{"formula": "Li2AgAsS4", "sg": "I-42m", "xc": "r²SCAN", "calculated minimum direct band gap [eV]": 2.146}